Computed values

r2SCAN+rVV10 gives the band of the O-H stretch of OH bonded to B (one mode per cell) at the reacting site before the step B-O-H* + HfCl4 → B-O-HfCl3* + HCl (earlier: BCl3 binds at O-H and loses Cl as HCl, then H2O replaces the grafted group's Cl with OH, releasing HCl (twice)) on (101) surface of α-cristobalite SiO2 with 4.9 Q³ silanols/nm² (computational cell 1.6 nm² in area) (remark: such values missed their lab check in r2SCAN+rVV10) a band position (harmonic approximation) of 3808 cm⁻¹, an anharmonic vibrational frequency in the Morse approximation of 3624 cm⁻¹ and a harmonic frequency of the deuterated isotopologue (D replacing H) of 2772 cm⁻¹.
r²SCAN gives an O atom (of a hydroxyl; neighbours Ga at 1.93 Å (which has 5 O), Zn at 2.02 Å (5 O), Zn at 2.14 Å (4 O); H at 0.983 Å; 0.98 Å from the defect) at interstitial H (charge +1; as a hydroxyl; nearest metals Zn at 2.3 Å, Ga at 2.6 Å, Ga at 2.6 Å, Zn at 2.6 Å and Zn at 2.7 Å) in gallium zinc oxide (amorphous, 1 Ga per 1 Zn) (remark: such values missed their lab check; a learned potential made the glass) a C_Q(¹⁷O) of -5.44 MHz and an asymmetry parameter η of the electric field gradient tensor of 0.47.
ωB97X-D3(BJ) gives the reactant complex of the gas-phase oxygen transfer Rh(EtCp) + N2O → RhO(EtCp) + N2 (total spin 1) an entropy relative to the separated reactants at 298 K and 1 bar of -140.4 J/(mol K), a length of the additional Rh-N bond between the two reactants of 2.05 Å, a Mayer bond order of the extra rhodium–nitrogen bond connecting the two reactant fragments of 0.26, a q_Hirshfeld (first reactant fragment) of -0.02 e and a net spin population on the first reactant fragment of 1.88.
PBEsol ΔSCF on r2SCAN+rVV10 geometries predicts that a Cl atom (in Cl4Mo; bonded to Mo) of the adsorbed product of the step MoCl5 → MoCl4* + Cl* on adsorbate-free Ir (111) facet (θ = 0.98 nm⁻²) (remark: its lab check passed, but had no case like this; the product may have lower forms) has a BE(Cl 2p3/2) relative to the Fermi edge with single-line experimental calibration of 197.90 eV.
r2SCAN+rVV10 with HSE06 band edges predicts that a substitutional Hf impurity at the Cd site (Hf(Cd)) in ordered Mg0.75Cd0.25Te (P-43m) (chemically ordered alloy) (remark: such peaks were too low in GaN) has an emission peak energy for radiative hole capture in charge state +1 of 1.25 eV.
PBEsol on HSE06 geometries predicts that Ga on Al's site next to N on O's site in θ-Al2O3 (C2/m) (charge 0, spin 1/2, on the Al site with 4 O at a mean 1.77 Å and the O site with 3 Al at a mean 1.79 Å, about C1 symmetry, nucleus: Al with 5 O at 1.88 to 2.02 Å and 1 N at 1.90 Å, 1.9 Å from the atom with the most spin) has a ²⁷Al CQ of -7.79 MHz and a net spin within the atom's Voronoi cell of -0.001 electrons.
r2SCAN+rVV10 gives CO2 adsorbed on germanium (100)-(2×1) terminated with one H per dimer atom (molecular adsorption, coverage 0.78 nm⁻²) (remark: not checked against measurements) an adsorption energy (negative if bound) of -0.20 eV.
HSE06 gives a substitutional Y impurity at the Hf site complexed with a substitutional Zr impurity at the Hf site (Y(Hf)–Zr(Hf)) in polar orthorhombic hafnium(IV) oxide (Pca21) (charge 0, spin 1/2, about C1 symmetry, nucleus: O with 3 Hf at 2.05 to 2.15 Å, 2.7 Å from the atom with the most spin) (remark: the electron may be partly the host's own) a site-projected net spin of p character (PAW sphere) of 0.033 electrons.
RPBE//rev-vdW-DF2 gives the reaction Cu(P(CH3)3)(Cp)* → Cu(Cp)* + P(CH3)3* on Al-terminated θ-CuAl2(001) precovered with 21.9 Cu per nm² (1.83 nm² cell) (remark: an adsorbate's ring lies on the surface, and has nearly left its metal; it may split as it lands; the layer has a lower arrangement that the search missed; the layer is metastable) an activation energy from the adsorbed reactant of 0.23 eV.
PBEsol on r2SCAN geometries predicts that a single interstitial Zn atom in a-SiOCN:H with 11% H (q = 0, ensemble mean over amorphous models, lowest-energy site in each) (remark: not checked against measurements; the glass is a bond-switching model) has a formation energy in the Zn-rich limit (bulk Zn reference) of 0.68 eV and a solution energy relative to a free Zn atom of -0.90 eV.
r2SCAN+rVV10 gives the short-circuited NbN(111)/Pca2_1-HfO2(001)/NbN(111) heterostructure with each electrode terminated by its Nb plane (thickness: 8 cation planes, electrodes: NbN (B1) strained to the film, model: abrupt single-domain, P reference: cubic fluorite) (remark: this method missed its lab check; includes any change in the interface's bonding) a ferroelectric modulation of the electron barrier height (polarisation away from minus towards the electrode) of -0.85 eV and an eff. screening length of -0.059 Å.
r2SCAN molecular dynamics predicts that the recoil ejection of O from the surface of clean (110) face of rutile TiO2 (cell 1.15 nm², 0 K, highest O in the slab (2 O-Ti bonds to the surface) recoiling with 11.1 eV at 50° from the outward normal, azimuth random and open, single trajectory) has an upward displacement of the O atom at 7.31 fs of 0.52 Å, an upward displacement of the O atom at 17.29 fs of 1.03 Å, an upward displacement of the O atom at 34.46 fs of 1.52 Å, an upward displacement of the O atom at 59.36 fs of 2.04 Å and an upward displacement of the O atom at 83.94 fs of 2.51 Å.
DD-RSH-CAM predicts that vanadium (V, which isn't a vacancy) on Al's site in YAG (Y3Al5O12) (Ia-3d) (on the 16a site with 6 O neighbours at a mean 1.92 Å) (remark: this method missed its lab check on levels) has a photoluminescence linewidth at 300 K for recombination of a conduction-band electron with the defect in charge state +1 of 0.79 eV.
TASK on r2SCAN geometries gives β-phase Ga2O3 (C2/m) doped on Ga sites to Nb/(Nb + Ga) = 1.67 at.% (6.3×10²⁰ Nb atoms/cm³) (neutral dopants periodically arranged on Cs sites with 6-fold oxygen coordination, undoped lattice constants from r2SCAN, SOC omitted) (remark: not checked against measurements; dopant states pin the Fermi level, so the carrier count is an estimate) a mean position of the second-lowest majority-spin-channel Nb-d state in the conduction band with respect to the valence-band top of 5.02 eV, a second-lowest majority-spin Nb d conduction-band level bottom above the VBM of 5.01 eV, a top of the next-to-lowest majority-spin-channel Nb d band inside the conduction band, referenced to the VBM of 5.02 eV, a filling of the second-lowest majority-spin Nb d level in the conduction band of 0.0 % and a share on Nb of the second-lowest majority-spin Nb d level in the conduction band of 76 %.
LAK on r2SCAN geometries predicts that ZnTe (F-43m) with I on 1.56% of the Te sites (2.8×10²⁰ cm⁻³) (periodic array of neutral dopants, at the undoped r2SCAN+rVV10 lattice, no spin-orbit coupling) (remark: not checked against measurements) has a number of free electrons per dopant atom of 1.
r2SCAN+rVV10 gives the reaction La-O + H2 → La-H + H-O of one molecule with one La-O bond in La2O3 glass (at one 2.31 Å bond picked as typical, with the attacked La bonded to 5 O, and the leaving O to 4 La at angles of 98°, 103° and 124° to the bond, with the molecule beside it, before it reacts) (remark: a learned potential made the glass; other bonds change too) a Bader charge on La at the site of attack of 2.03 e, a QTAIM charge of the leaving O atom of -1.36 e, a QTAIM charge of the molecule's attacking H atom of 0.01 e and a net Bader charge on the transferring H of -0.06 e.